| compound | symmetry | system | functional | lowest optical phonon frequency at Γ (imaginary shown as negative) [cm⁻¹] |
|---|---|---|---|---|
| In₄Al₂AsPSb₄ | C2 | under 3 GPa | hybrid DFT (HSE06) | 38.64 |
| wurtzite-stannite MgCu₂SiSe₄ | - | uniaxial ε_[010] = +2.4%, ε⊥ = 0 | DFT (r2SCAN) | 46.12 |
| bismuth(III) sulfide | R3̄c | ε_[0001] = +1.6%, uniaxial | SOGGA | 42.47 |
| Y₃Au₂Ga | P4/mmm | uniaxial ε_[100] = +1.5%, ε⊥ = 0 | DFT (r2SCAN) | 43.08 |